DFT results

## ZrTiSi2 (Pmc21), (010) surface, 10.4 Å film
LDA results
density of states within about 0.2 eV of the Fermi energy: 0.761 states/eV per atom

## hafnium titanium silicide HfTiSi2 (Pmn21, no. 31), (1 0 0)-oriented surface, slab thickness = 7.4 Å
LDA results
density of states within about 0.2 eV of the Fermi energy: 0.612 states/eV per atom

## LiMg7 intermetallic (P-6m2, no. 187), (11-20)-oriented surface, slab thickness = 7.9 Å
GGA-PBEsol results
remark: doubtful
density of states within about 0.2 eV of the Fermi energy: 0.460 states/eV per atom

## NaCl-type aluminium arsenide(0 0 1) slab, slab thickness = 13.1 Å
MS2 results
density of states within about 0.2 eV of the Fermi energy: 0.388 states/eV per atom

## hcp copper(10-11) slab, slab thickness = 5.9 Å
LDA results
density of states within about 0.2 eV of the Fermi energy: 0.360 states/eV per atom

## Si2CGe(11-20) slab (R3m, no. 160), slab thickness = 8.4 Å
LDA results
density of states within about 0.2 eV of the Fermi energy: 0.287 states/eV per atom

## 4Hb-tantalum(IV) selenide, free-standing 2D crystal, layer number N = 1
optB86b-vdW results
density of states within about 0.2 eV of the Fermi energy: 0.618 states/eV per atom

## Li4Ag2PbBi intermetallic (R3m, no. 160), (11-20)-oriented surface, slab thickness = 7.1 Å
GGA-PBEsol results
remark: doubtful
density of states within about 0.2 eV of the Fermi energy: 0.402 states/eV per atom

## InGaPSb (P3m1)
r²SCAN results
density of states within about 0.2 eV of the Fermi energy: 0.132 states/eV per atom

## tantalum molybdenum nitride TaMo3N4 (P-3m1, no. 164), (10-10)-oriented surface, slab thickness = 12.3 Å
WC results
density of states within about 0.2 eV of the Fermi energy: 0.456 states/eV per atom

## Nb (Im-3m), (110) surface, 6.9 Å film
LDA results
density of states within about 0.2 eV of the Fermi energy: 1.270 states/eV per atom

## AuAg intermetallic, thin (11-20)-oriented layer, approx. thickness: 9 Å, orientation: {110} (parent cubic basis), substitution: Zn for outermost Ag
GGA-PBE results
density of states within about 0.2 eV of the Fermi energy: 0.319 states/eV per atom